First-principles data

tetragonal Nb$_2$FePtSn$_2$ (space group I$\bar{4}$2d) was studied in HSE06 hybrid DFT, where its lowest optical phonon at the zone centre (negative if imaginary) equals 96.57 cm⁻¹.